| crystal | symmetry | case | theory | remark | result |
|---|---|---|---|---|---|
| monoclinic ZrVSe4 | P2/m, #10 | - | r2SCAN+D3(BJ) | without LO-TO splitting | highest phonon wavenumber at q = 0 (without LO–TO splitting) 265 1/cm |
| monoclinic TiNbWAl9 | Cm, #8 | tantalum-for-niobium substitution (Ta_Nb), substituted fraction x = 1/5 | DFT (r2SCAN) | - | cell length a 9.276 Å; b lattice parameter 3.805 Å; c-axis length 11.40 Å; ⟨dNN⟩ (dopant site, 12-fold coordination) 2.803 Å; per-atom volume change ΔV/V0 0.018 % |